Computed values

aluminum (Fm-3m, cubic), Cu_Al + H_i defect complex, supercell of 108 sites, pair distance 4.40 Å, 1 shared host neighbour, H with 4 neighbouring Al by PBEsol on rescaled r2SCAN geometries (remark: not checked against measurements; takes r2SCAN's k-mesh correction, which is too large for this functional) → binding energy E_b (positive values indicate an attractive interaction) 0.018 eV